ZrTiO4 [Pmc21], neutral Ti vacancy, 24-atom cell by PBEsol → cell spin magnetic moment 2 Bohr magnetons
zincblende Si0.5Ge0.5, v_{Ge}[0] defect, 32-atom host supercell by PBE (remark: doubtful: the moment doesn't fit the electron count, so bands are partly filled on this k-mesh) → cell spin magnetic moment 0.665 Bohr magnetons, largest local magnetic moment (spin contribution) 0.038 Bohr magnetons